First-principles data

RPBE run on Cu at the (20-21)[1-210] symmetric tilt grain boundary in hcp Ru, one solute atom per 0.72 nm² (remark: the same calculation in r2SCAN missed its lab check) finished: solute segregation energy to the lowest-energy site from a substitutional site in bulk Ru (negative if bound) = -0.56 eV